Simulation summary

tetragonal BaLaB$_{12}$ [P4/mmm] by DFT (r2SCAN) → average QTAIM atomic volume of Ba 21.5 Å^3, average QTAIM atomic volume of La 20.0 Å^3, average QTAIM atomic volume of B 8.9 Å^3
rhombohedral Sr$_3$IrO$_6$ [R$\bar{3}$] by DFT (r2SCAN) → average QTAIM atomic volume of Sr 17.5 Å^3, average QTAIM atomic volume of Ir 10.8 Å^3, average QTAIM atomic volume of O 16.0 Å^3
SiPN3 [P21] by DFT (r2SCAN) → average QTAIM atomic volume of Si 3.1 Å^3, average QTAIM atomic volume of P 3.4 Å^3, average QTAIM atomic volume of N 16.5 Å^3
trigonal Fr$_2$Ga$_2$Sb$_2$O$_7$ [P$\bar{3}$m1] by DFT (r2SCAN) → average QTAIM atomic volume of Fr 38.1 Å^3, average QTAIM atomic volume of Ga 9.2 Å^3, average QTAIM atomic volume of Sb 27.9 Å^3, average QTAIM atomic volume of O 17.4 Å^3
monoclinic Tl$_3$In$_2$I$_5$ [C2/m] by r2SCAN+rVV10 → average QTAIM atomic volume of Tl 33.7 Å^3, average QTAIM atomic volume of In 32.3 Å^3, average QTAIM atomic volume of I 50.0 Å^3
tetragonal Sr$_2$ScPt$_3$Ge$_4$ [P$\bar{4}$m2] by DFT (r2SCAN) → average QTAIM atomic volume of Sr 18.1 Å^3, average QTAIM atomic volume of Sc 11.8 Å^3, average QTAIM atomic volume of Pt 26.0 Å^3, average QTAIM atomic volume of Ge 19.8 Å^3
monoclinic Hg$_2$P$_3$Cl [C2/c] by DFT (r2SCAN) → average QTAIM atomic volume of Hg 23.3 Å^3, average QTAIM atomic volume of P 19.9 Å^3, average QTAIM atomic volume of Cl 27.5 Å^3
orthorhombic V$_4$GeC$_2$ [Cmcm] by DFT (r2SCAN) → average QTAIM atomic volume of V 9.3 Å^3, average QTAIM atomic volume of Ge 18.6 Å^3, average QTAIM atomic volume of C 11.1 Å^3